First-principles data

Q: What does ωB97M-V/C-PCM//B3LYP-D4 give for Si-H scission by HF2⁻ (aq., SiH(GeH3)2-H cluster for SiGe) (with 3 extra explicit water molecules and 1 M etchant, via an associative route) (remark: this method missed its lab check; the change with temperature is unreliable)?
A: The common logarithm of the transition-state theory (TST) rate per bond per second in 1 molar etchant at 80 °C is -0.7.

Task: estimate the ωB97M-V/SMD//B3LYP-D4 with no outer waters and a literature proton hydration energy result for the aqueous half-reaction [Cu(C2O4)(H2O)4] + e⁻ ⇌ [Cu(C2O4)(H2O)]⁻ + 3 H2O (ligand, in any protonation state: oxalate) (remark: this method missed its lab check; the method's mean absolute error on like measurements is 0.49 V).
Answer: E° vs SHE 0.27 V

Q: What does r2SCAN meta-GGA give for an H atom (of a hydroxyl; nearest O at 1.006 and 1.55 Å; its O has Ga at 1.86 Å (which has 5 O), In at 2.14 Å (6 O), In at 2.61 Å (4 O)) at interstitial H (charge -1; as a hydroxyl; nearest metals Ga at 2.3 Å, In at 2.4 Å, Ga at 2.6 Å, Zn at 2.6 Å and In at 2.6 Å) in a-In–Ga–Zn–O with cation ratio In:Ga:Zn = 1:2:1 (remark: such values missed their lab check, which had only other elements; a learned potential made the glass; metals trap two of the electrons, and in HSE06 such forms are almost never as stable as charge +1; includes a lasting rearrangement of the glass)?
A: The quadrupolar coupling C_Q(²H) is 0.172 MHz and the quadrupolar asymmetry is 0.07.

Task: estimate the ωB97M-V/C-PCM//B3LYP-D4 result for Si–Si bond hydrolysis by liquid water at the (100)-like Si(OH)2-Si edge site of the H-terminated Si10 cage cluster (extra explicit H2O: 3, medium: pure water, mechanism: direct with no adduct) (remark: this method missed its lab check).
Answer: largest free energy barrier at 25 °C measured from the reactants or any preceding minimum 75.6 kJ mol⁻¹ and log10 of the Eyring rate constant per bond (s⁻¹) in pure water at 25 °C -0.4

Q: What does r2SCAN meta-GGA give for H_i in a stack of amorphous SiO2 between Mo(110) electrodes at 1.8 excess O per square nanometre (1.0 Å from the outermost atomic plane of the electrode at interface 1, 8.9×10¹³ cm⁻²) (remark: one site in one model)?
A: The number of electrons donated to the metal gate by the defect, Bader partitioning is -0.45, the d_min of the H atom (bond to Mo) is 1.92 Å and the Q_Bader(H) is -0.47 e.

Q: What does transition-state theory on rev-vdW-DF2//r2SCAN+rVV10 give for bis(ethylcyclopentadienyl)ruthenium adsorbed on a full inhibitor layer of octylphosphonic acid (bound by OctPO3H2 + OH* → PC8H18O3* + H2O; 0.7 per nm²) on SiOCH, modeled as methylated amorphous SiO2 with 2.8 Si-CH3 and 1.4 OH per nm² (A = 1.45 nm² per cell) (remark: not checked against measurements; one patch of a glass that a learned potential made; the slab may have a lower form; with estimated vibrations)?
A: The Ea(molecular desorption, 250 °C) in the Arrhenius rate law is 0.71 eV, the log10 of the molecular desorption rate constant in s⁻¹ at 150 °C is 9.8, the log10 of the molecular desorption rate constant in s⁻¹ at 250 °C is 11.4 and the log10 of the molecular desorption rate constant in s⁻¹ at 350 °C is 12.5.

Task: estimate the transition-state theory on rev-vdW-DF2//r2SCAN+rVV10 (no better than guessing on published processes) result for the initial uptake of MoCl5 with no inhibitor on bare rhodium(111) versus amorphous SiO2, OH coverage 4.1 nm⁻² (precursor gas at 10 Pa) (remark: this method missed its lab check on sticking probabilities; first steps on ideal surfaces, not a film's selectivity; one patch of a glass that a learned potential made; the slab has a lower form; this approach missed its lab check on selectivity; uptake on Rh(111) may be too high; uptake on SiO2 may be too low).
Answer: log10 of the ratio of the uptake rate on Rh(111) to that on SiO2 at 250 °C 2.0, log10 of the ratio of the uptake rate on Rh(111) to that on SiO2 at 400 °C 2.5 and log10 of the ratio of the uptake rate on Rh(111) to that on SiO2 at 550 °C 2.8

Q: What does HSE06 hybrid DFT give for the fluorine–nitrogen complex (F_O–N_i) in baddeleyite-type hafnium oxide (global-minimum configuration found for each charge state) (remark: not checked against measurements)?
A: The relaxation volume ΔV_rel of the 0 charge state is 6.1 Å³, the biaxial strain coefficient of the formation energy, (001) plane, tensile strain positive, charge state q = 0 is -19 meV/% and the strain derivative of the defect formation energy under uniaxial tension along [100], charge state 0 is -36 meV/%.

Task: estimate the ωB97M-V//r2SCAN+rVV10 result for Hf(NMe2)4 adsorbed on bare AlN(10-10) (adsorbed without dissociation, 0.59/nm²) (remark: not checked against measurements; partly dissociated, with a bond stretched by over 18%).
Answer: energy of adsorption, negative when adsorption is favorable -6.18 eV

Task: estimate the r2SCAN meta-GGA result for Cl_i migration in trigonal ditantalum nitride in P-31m (Cl on the N site with that atom kicked out in the ground state, at the highest saddle point for 3D diffusion, where Cl has 4 Ta and 3 N neighbors).
Answer: closest Cl-Ta contact 2.26 Å, closest Cl-N contact 2.42 Å, separation of the chlorine atom from the closest ideal Cl-neighboring tantalum lattice site 1.72 Å and chlorine hopping distance 1.64 Å

Task: estimate the ωB97X-D3(BJ) result for gaseous BMe2(NHtBu) (name: (tert-butylamino)dimethylborane).
Answer: ZPVE 5.955 eV

Task: estimate the PBE0-D3(BJ)/SMD//B3LYP-D4 result for the SiH(SiH3)2-H + H2O2 reaction (aqueous Si-H oxidation, cluster model of Si) (multistep oxidation in 1 M etchant with 3 extra explicit solvent waters) (remark: this method missed its lab check).
Answer: largest free energy barrier at 25 °C measured from the reactants or any preceding minimum 132.1 kJ mol⁻¹ and common logarithm of the transition-state theory (TST) rate per bond per second in 1 molar etchant at 25 °C -10.3